First-principles data

compound; case; theory; remark; result
am-InGaZnO4; O atom (bonded to 2 Ga and 1 Zn at 1.82 to 2.20 Å), melt-quench model no. 6, without defects; LAK on r2SCAN geometries; "such values missed their lab check; a learned potential made the glass"; electric quadrupole coupling constant C_Q of the O-17 nucleus 5.31 MHz
a-InGaO (In:Ga = 2:1); "O atom (bonded to 1 In and 2 Ga; 3.97 Å from the defect) at interstitial H (charge -1; as H on metal; nearest metals In at 1.9 Å, In at 1.9 Å, Ga at 2.5 Å, Ga at 2.6 Å and In at 3.2 Å)"; r2SCAN; "such values missed their lab check; a learned potential made the glass; usually not the lowest form at this charge; includes a lasting rearrangement of the glass"; "electric quadrupole coupling constant C_Q of the O-17 nucleus 5.96 MHz; quadrupole asymmetry parameter η 0.49"
a-InZnO (In:Zn = 1:1); "O atom (bonded to 2 In and 2 Zn; 2.84 Å from the defect) at an O vacancy (charge +2; the missing O was bonded to 3 In and 1 Zn; nearest metals Zn at 2.1 Å, In at 2.2 Å, In at 2.5 Å, In at 2.7 Å and Zn at 3.4 Å)"; HSE06 on r2SCAN geometries; "such values missed their lab check; a learned potential made the glass; the sign means little, as η is near 1"; electric quadrupole coupling constant C_Q of the O-17 nucleus 1.71 MHz
amorphous In-Ga-Zn oxide (In:Ga:Zn = 1:3:2); O atom (bonded to 2 Ga and 1 Zn at 1.82 to 1.95 Å), defect-free, quenched sample 5; HSE06 on r2SCAN geometries; "such values missed their lab check; a learned potential made the glass"; electric quadrupole coupling constant C_Q of the O-17 nucleus 4.90 MHz
a-InGaZnO (In:Ga:Zn = 3:1:2); "O atom (bonded to 1 In, 1 Ga and 1 Zn; 3.77 Å from the defect) at interstitial H (charge +1; as a hydroxyl; nearest metals In at 2.6 Å, In at 2.7 Å, In at 2.7 Å, Zn at 2.9 Å and Ga at 3.0 Å)"; HSE06 on r2SCAN geometries; "such values missed their lab check; a learned potential made the glass; the structure isn't a minimum in HSE06"; electric quadrupole coupling constant C_Q of the O-17 nucleus 5.06 MHz